Simulation summary

1. rock-salt HfN (Fm-3m), (001) surface, 11.2 Å film: GGA-PBEsol work function φ 2.35 eV; vs measured: HfN (Fm-3m): work function 3.7 eV